DFT results

Calculations on P_i in cobalt monosilicide (space group #198) (P takes a site of Si and pushes that atom out, under 1 bar of P2, if no compound forms) with r2SCAN+rVV10 on rescaled r2SCAN geometries (remark: not checked against measurements) yield a log10 of the solubility in P atoms per host atom (100 °C) of -70.4, a log10 of the solubility in P atoms per host atom (400 °C) of -41.1 and a log10 of the solubility in P atoms per host atom (800 °C) of -27.5.

With r²SCAN, we obtain for P_i in tantalum disilicide (space group #180) (under 1 bar each of PH3 and H2, if no compound forms) (remark: not checked against measurements) a log10 of the solubility in P atoms per host atom (100 °C) of -54.7, a log10 of the solubility in P atoms per host atom (400 °C) of -30.2 and a log10 of the solubility in P atoms per host atom (800 °C) of -18.8.

Calculations on P_i in tantalum (space group #229) (under 1 bar each of PH3 and H2, if no compound forms) with r2SCAN+rVV10 on rescaled r2SCAN geometries (remark: not checked against measurements; beyond the dilute limit, so only a formal value) yield a log10 of the solubility in P atoms per host atom (100 °C) of 1.8, a log10 of the solubility in P atoms per host atom (400 °C) of 1.4 and a log10 of the solubility in P atoms per host atom (800 °C) of 1.3.

With r2SCAN+rVV10 on rescaled r2SCAN geometries, we obtain for P trapped at a vacancy in Pt (space group Fm-3m) (vacancies in equilibrium, under 1 bar of P2, if no compound forms) (remark: not checked against measurements; run without spin, though r2SCAN would give the crystal moments; beyond the dilute limit, so only a formal value) a log10 of the solubility in P atoms per host atom (100 °C) of 10.9, a log10 of the solubility in P atoms per host atom (400 °C) of 4.6 and a log10 of the solubility in P atoms per host atom (800 °C) of 1.7.

Calculations on the bound vacancy–phosphorus pair in tungsten (space group #223) (the lowest of the inequivalent W sites, vacancies in equilibrium, under 1 bar of P2, if no compound forms) with r²SCAN (remark: not checked against measurements) yield a log10 of the solubility in P atoms per host atom (100 °C) of -5.2, a log10 of the solubility in P atoms per host atom (400 °C) of -4.6 and a log10 of the solubility in P atoms per host atom (800 °C) of -4.2.